DFT results

Calculations on neutral antisite Rb on the K sublattice in rhombohedral KRb2Au3Sb2 [No. 166] (32-atom host supercell, chemical potentials taken from the elemental phases) with rSCAN (remark: doubtful: it includes the strain energy of another functional's geometry) yield a formation energy of -0.10 eV.

Calculations on the (0001) surface plane of silver [No. 166] (21.3 Å film) with DFT (r2SCAN) yield an avg. NN distance r_NN of 2.887 Å, a film thickness measured between the outermost atomic centers of 19.10 Å and a shortest interatomic distance of 2.887 Å.